Q: What does transition-state theory on optB88-vdW//r²SCAN+rVV10 give for the reaction EtOH → OEt* + H* (by O-H scission, opening one of the surface's Si-Si bonds; EtOH = ethanol) on 2×1-reconstructed Si(100) with both atoms of each dimer terminated by one H apiece (1.18 nm² cell, gas at 10 Pa) (remark: r2SCAN+rVV10 missed its lab check on sticking probabilities)?
A: The log10 of the net rate per site in s⁻¹ at 150 °C, for this reaction in the absence of competing ones is -8.4, the log10 of the net rate per site in s⁻¹ at 250 °C, for this reaction in the absence of competing ones is -6.7, the log10 of the net rate per site in s⁻¹ at 350 °C, for this reaction in the absence of competing ones is -5.6 and the log10 of the net rate per site in s⁻¹ at 450 °C, for this reaction in the absence of competing ones is -4.9.

Task: estimate the DFT (PBEsol) result for perovskite SrTiO3 with 3 Ba for Sr in 4 formula units (lowest arrangement found, (110) film at +2% biaxial strain, space group Pm) (remark: not checked against measurements; for one orientation of the dopants).
Answer: strain energy E_strain relative to the zero-stress cell 38.8 meV per formula unit and mean in-plane stress (positive for tension) 4.8 GPa

Task: estimate the DD-PBE0 on HSE06 geometries result for a vacancy–vacancy defect pair (VO–VO) in α-quartz silica (P3₂21) (charge +1, spin 1/2, about C1 symmetry, nucleus: O with 2 Si at 1.61 to 1.64 Å, 3.35 Å from the atom with the most spin) (remark: this charge is never the stable one).
Answer: ¹⁷O A_iso -23.7 MHz, anisotropic ¹⁷O hyperfine coupling constant b (A∥ = a + 2b) -4.35 MHz, CQ(¹⁷O) -5.20 MHz and Voronoi spin population of the atom 0.027 electrons

Task: estimate the LAK with a full core hole on r²SCAN geometries result for a random O atom in low-density a-InGaZnO₄ model with ρ = 4.75 g·cm⁻³ (defect-free) (remark: such values missed their lab check; a learned potential made the glass).
Answer: onset energy E_onset of the O K absorption edge at 0.25 Mb (average of 32 site values, 1 eV broadening, calibrated against the measured ZnO peak) 531.76 eV, O K-edge XANES onset energy (minimum across 32 sites, 0.25 Mb cross-section criterion, 1 eV broadening, energy scale aligned with the measured ZnO peak) 531.04 eV, O K-edge onset (σ = 0.25 Mb, 1 eV broadening, calibrated to expt. ZnO peak, max. of 32 sites) 532.65 eV, spread (1 s.d.) of the X-ray absorption onset at the oxygen K edge among 32 sites 0.47 eV, average O K-edge XAS onset for the 4 atoms with 2 Ga and 1 Zn nearest neighbors (σ_abs = 0.25 Mb, 1 eV broadening, calibrated against the measured peak of ZnO) 532.40 eV and average O K-edge XAS onset for the 5 atoms with 2 In and 1 Ga nearest neighbors (σ_abs = 0.25 Mb, 1 eV broadening, calibrated against the measured peak of ZnO) 531.53 eV

Task: estimate the optB88-vdW//r²SCAN+rVV10 result for the reaction O-H* + HfCp2Cl2 → O-Hf(C5H5)Cl2* + CpH (HfCp2Cl2 = dichlorobis(cyclopentadienyl)hafnium) on β-Si3N4(0001) with 6.0 OH and 6.0 NH per nm² (1.50 nm² cell) (remark: r2SCAN+rVV10 missed its lab check on barriers; the slab has a lower form).
Answer: activation barrier from the adsorbed state 1.59 eV and TS energy relative to separated reactants 0.70 eV

Q: What does r2SCAN meta-GGA give for a ruthenium-on-carbon substitution (RuC) in 4H-silicon carbide (4H polytype, quasi-cubic (k) C site, neutral)?
A: The Ru self-force constant along the softest principal axis is 27.5 eV/Å², the Ru self-force constant in the principal direction of intermediate stiffness is 27.5 eV/Å² and the largest eigenvalue of the on-site force-constant matrix of Ru is 28.4 eV/Å².

Task: estimate the r²SCAN ΔSCF result for an O atom (bonded to 3 Ti at 2.05 to 2.36 Å and 1 Hf at 2.08 Å; 2.1 Å from the defect's centre; 1.3 Å outside the electrode's outer plane that the polarization points towards) at interstitial H (2.5 Å into the orthorhombic Hf0.5Zr0.5O2 from the electrode's outer plane that the polarization points towards) in a stack of orthorhombic Hf₀.₅Zr₀.₅O₂ sandwiched between two TiN(111) electrodes with 5.6 extra O/nm² (remark: atoms' shifts narrowly missed their lab check; one small model of the interface; the oxide has a head-to-head domain wall).
Answer: O 1s binding energy shift with respect to the same atom without the defect -0.52 eV

Task: estimate the transition-state theory on r²SCAN+rVV10 result for the reaction [C2H6N]* + Ru(PhEt)(Et-chd) → [C2H6N]Ru(PhEt)* + Et-chd (Ru(PhEt)(Et-chd) = (1-ethyl-1,4-cyclohexadiene)(ethylbenzene)ruthenium) at a full inhibitor layer of bis(dimethylamino)dimethylsilane (bound by SiMe2(NMe2)2 → SiC4H12N* + C2H6N*; 1.1 per nm²) on pristine (100) surface of TiN (1.78 nm² cell, gas at 10 Pa) (remark: not checked against measurements; a spectator ligand has slipped on or left its metal; from a constrained structure, not a true saddle; its electronic state is in doubt; with estimated vibrations).
Answer: log10 of the net rate per site in s⁻¹ at 150 °C, for this reaction in the absence of competing ones -28.3, log10 of the net rate per site in s⁻¹ at 250 °C, for this reaction in the absence of competing ones -23.2 and log10 of the net rate per site in s⁻¹ at 350 °C, for this reaction in the absence of competing ones -19.6